compound	space group	system	method	remark	result
AuIn2Sn	I-4m2	-	GGA-PBEsol	-	average volume per atom 22.9 Å^3/atom
SrNb2Ir2	I4/mmm	-	r²SCAN	-	average volume per atom 21.3 Å^3/atom
TiCoSi	P4/nmm	at 10 GPa	r²SCAN	-	frequency of the lowest Γ-point optical mode (negative values denote imaginary frequencies) 181.9 1/cm
Ag3TaSe2Te2	Cmm2	-	GGA-PBEsol	-	ε_s 7.1
delta-Pd2Al3	-	+2% biaxial strain in the (11-20) plane	r²SCAN	doubtful	strain energy 9.604 meV/atom
AlBAs2	P-4m2	-	r²SCAN	without LO-TO splitting	highest-frequency Γ mode without LO–TO splitting 630 1/cm
Cd2HgZnS4	Pmm2	-	GLLB-SC	-	calculated E_g 1.73 eV
Cd2SeTe	R3m	+2% uniaxial strain along [0001]	PBEsol+D3(BJ)	doubtful: the gap is so narrow that the bands may be crossed or inverted	calculated E_g 0.02 eV
In2GeTe	I-42d	-0.8% biaxial strain in the (001) plane	SG4	-	strain energy 0.788 meV/atom; mean biaxial stress (tension positive) -0.453 GPa
Li4TiSnN4	C2/m	-	r²SCAN	-	formation energy -0.75 eV atom⁻¹
Ba3MgAg2	P4/mmm	-	GGA-PBEsol	-	electronic density of states near the Fermi level (within about 0.4 eV) 0.900 states/eV per atom
Na3In3SeS5	P31m	at 2 GPa	optB86b-vdW	-	calculated E_g 1.90 eV
Hf3Te	Pm-3n	-	r²SCAN	-	frequency of the lowest Γ-point optical mode (negative values denote imaginary frequencies) 74.44 1/cm
CdIn2O4	P-42m	-	r2SCAN+D3(BJ)	-	calculated lowest direct bandgap 1.145 eV
Pb2Hg2Se3Te	P3m1	-	r²SCAN	-	formation energy -0.30 eV atom⁻¹
Mg2CdZnS4	I-42m	-	r²SCAN	-	calculated E_g 2.91 eV